According to HSE06 on r2SCAN geometries, R3m InGaZnO₄ with 11.1% of the Zn atoms replaced by Ti (1.4×10²¹ cm⁻³) (crystal with Ga and Zn in separate layers, periodic array of neutral dopants, at the undoped r2SCAN lattice, no spin-orbit coupling) (remark: not checked against measurements) has a share of the conduction band edge on Ti of 0.5 % and a spin splitting of the conduction band edge (minority minus majority) of 0.008 eV. At the TASK on r2SCAN geometries level, InGaZnO4 (R3m) with Ti on 11.1% of the In sites (1.4×10²¹ cm⁻³) (crystal with Ga and Zn in separate layers, periodic array of neutral dopants, at the undoped r2SCAN lattice, no spin-orbit coupling) (remark: not checked against measurements; dopant states pin the Fermi level, so the carrier count is an estimate) shows a share of the conduction band edge on Ti of 2.4 % and a spin splitting of the conduction band edge (minority minus majority) of 0.038 eV. At the TASK on r2SCAN geometries level, InGaZnO4 (R3m) with Ti on 25% of the Ga sites (3.1×10²¹ cm⁻³) (crystal with Ga and Zn in separate layers, periodic array of neutral dopants, at the undoped r2SCAN lattice, no spin-orbit coupling) (remark: not checked against measurements; dopant states pin the Fermi level, so the carrier count is an estimate) shows a share of the conduction band edge on Ti of 1.4 % and a spin splitting of the conduction band edge (minority minus majority) of 0.028 eV.